Simulation summary

Q: What does r²SCAN give for Si: silicon with 1 C and 1 P added, and 3 Si removed, in charge state +1, structure 537e80?
A: The ΔE vs. initial structure is -0.83 eV.